| compound | space group | case | functional | result | expt. |
|---|---|---|---|---|---|
| Sn₂OH₂ | C2/m | -1.5% biaxial strain in the (010) plane | HSE06@PBE | calculated bandgap 0.66 eV | - |
| Nb₂Mo₃ | C2/m | -1% uniaxial strain along [100] | r²SCAN | maximum first-shell Mo–neighbour separation r_max 2.799 Å; average strain perpendicular to the loading direction 0.357 % | - |
| SiC | P-6m2 | - | PBEsol | formation energy from the elements 0.96 eV/atom | SiC (phase not stated): formation enthalpy -65.29 kJ/mol (298.15 K) |
| LiIrAl₂ | Fm-3m | - | PBEsol | N(E) within ~0.2 eV of E_F 0.388 states/eV per atom; average Fermi velocity 7.795 10⁵ m/s; ħω_p (directional average) 7.092 eV; ⟨ρλ⟩ (orientational average) 8.425 10⁻¹⁶ Ω m² | - |
| Ta₅NbN₃ | Cm | - | MACE-MPA-0 (machine-learned potential) | formation energy from the elements -0.90 eV/atom | - |
| Na₄PtPdF₁₂ | R-3m | - | PBE | ρ 3.998 g/cm^3; ⟨d_NN⟩ 2.097 Å; cell length a 5.573 Å; c-axis length 28.79 Å; average distance from the Na site to its 12 nearest neighbors 2.847 Å | - |
| PdNiGe2 | Pmn21 | +1% uniaxial strain along [100], other dimensions held | PBE | N(E) within ~0.2 eV of E_F 0.294 states/eV per atom; strain energy 0.653 meV/atom; uniaxial stress (tension positive) 1.425 GPa | - |
| Cs₂AgAuI₃Cl₃ | Amm2 | Amm2 order with 33% unlike pairs | PET-OMat-S+D3(BJ) (machine-learned potential) | formation energy from the elements -1.14 eV/atom | - |
| Cs₂SnBr₃I₃ | Fmm2 | - | PBE | m_e* 0.24 m_0 | - |
| TiHfCN | Cm | -1.5% uniaxial strain along [010] | PBEsol | V/N 10.7 Å³/atom | - |
| Ga₄AlNP₄ | R3m | - | r²SCAN+rVV10 | calculated bandgap 0.58 eV | - |
| Pb₂ZrHfO₆ | Pmm2 | -0.8% uniaxial strain along [001] | PBE | m_e* 0.33 m_0 | - |
| brownmillerite Sr₂Fe₂O₅ | Ima2 | spins ferromagnetic | PBE | N(E) within ~0.4 eV of E_F 0.349 states/eV per atom; spin polarization around the Fermi energy -38.46 %; maximum atom-resolved spin moment 3.864 μ_B | Sr2Fe2O5 (Pnma): ordered moment 4.5 μB (for Fe, 77 K) |
| HfZr₃N₄ | P-6m2 | -1.5% biaxial strain in the (0001) plane | PBEsol | strain perpendicular to the (0001) plane 0.790 % | - |
| Sn₅S₂Se₃ | R-3m | - | LDA | V/N 25.2 Å³/atom | - |
| Nd₂Li₃Ag | R-3m | +1% uniaxial strain along [0001] | PBEsol | cell length a 5.538 Å; c-axis length 15.03 Å; ρ 5.206 g/cm^3; ⟨d_NN⟩ 2.960 Å; shortest center-to-vertex distance in the Ag coordination polyhedron 2.972 Å; maximum first-shell Ag–neighbour separation r_max 3.240 Å | - |